{"formula": "ordered WGe0.75Si1.25", "sg": "Amm2", "case": "aluminum-for-germanium substitution (Al_Ge) (site 2 of 3), 1 in 6", "xc": "DFT (PBEsol)", "density of states within about 0.4 eV of the Fermi level [states/eV per atom]": 0.209}
{"formula": "Nb2CSn MAX phase", "xc": "DFT (r2SCAN)", "density of states within about 0.4 eV of the Fermi level [states/eV per atom]": 0.462}
{"formula": "HfTaC2", "sg": "P4/mmm", "case": "nitrogen-for-carbon substitution (N_C) (next to 2 Hf and 4 Ta), 25% N", "xc": "rev-vdW-DF2", "density of states within about 0.4 eV of the Fermi level [states/eV per atom]": 0.287}
{"formula": "Ag3Zn3Ga2", "sg": "Amm2", "case": "aluminum-for-zinc substitution (Al_Zn) (site 1 of 2), 1 in 12", "xc": "DFT (r2SCAN)", "density of states within about 0.4 eV of the Fermi level [states/eV per atom]": 0.239}
{"formula": "hexagonal close-packed Al", "case": "neutral aluminum interstitial (Al_i), 48-atom cell", "xc": "DFT (PBE)", "remark": "doubtful", "density of states within about 0.4 eV of the Fermi level [states/eV per atom]": 0.432}
{"formula": "rock-salt NbC", "sg": "Fm-3m", "xc": "DFT-LDA", "density of states within about 0.4 eV of the Fermi level [states/eV per atom]": 0.373}
{"formula": "HfRuP", "sg": "P31m", "xc": "DFT (r2SCAN)", "density of states within about 0.4 eV of the Fermi level [states/eV per atom]": 0.463}
{"formula": "TaNb2HfC3", "sg": "R3m", "case": "neutral hafnium vacancy (V_Hf), 28-atom cell", "xc": "r2SCAN+SOC", "density of states within about 0.4 eV of the Fermi level [states/eV per atom]": 0.388}
{"formula": "Th4AsP3", "sg": "Im-3m", "case": "Sn substituting for As, 1 in 4", "xc": "DFT (r2SCAN)", "density of states within about 0.4 eV of the Fermi level [states/eV per atom]": 0.677}
{"formula": "HfZrTi2W8", "sg": "P3m1", "case": "Nb substituting for Ti (next to 1 Hf, 3 Ti and 12 W), 25% Nb", "xc": "DFT (PBE)", "density of states within about 0.4 eV of the Fermi level [states/eV per atom]": 0.586}
{"formula": "LiYAgP2", "sg": "P2/m", "case": "neutral nitrogen in an interstitial position (N_i), 30-atom cell", "xc": "vdW-DF-cx", "density of states within about 0.4 eV of the Fermi level [states/eV per atom]": 0.330}
{"formula": "TiWCP", "sg": "P-6m2", "case": "neutral phosphorus vacancy (V_P) (next to 6 Ti), 32-atom cell", "xc": "DFT (PBE)", "density of states within about 0.4 eV of the Fermi level [states/eV per atom]": 0.456}